Simulation summary

harmonic transition-state theory on r²SCAN+rVV10//rev-vdW-DF2 predicts that Ir(hfac)(CO)₂* → Ir(CO)₂* + hfac* on the Ir(100) surface (hfac: hexafluoroacetylacetonate) (remark: the same calculation in rev-vdW-DF2 missed its lab check on barriers; the barrier may be too low, as DFT didn't follow the whole path; it probably has a faster way to split) has a log10(k1/s⁻¹), forward step, T = 200 °C of 1.8, a log10(k1/s⁻¹), forward step, T = 300 °C of 3.8, a log10(k1/s⁻¹), forward step, T = 400 °C of 5.2, a common logarithm of the rate constant of the back reaction in s⁻¹ per site, at 300 °C and unit coverages of -3.7 and a log10 of the reaction probability per incident gas molecule at 300 °C of 0.0.